Computed values

| Crystal | Space group | Theory | Volume [Å³/atom] |
|---|---|---|---|
| RbErSnTe3 | P21/m, no. 11 | r2SCAN+rVV10 | 37.6 |
| Na5Ni2(CO3)2(PO4)2 | Pm, no. 6 | r2SCAN+U | 11.7 |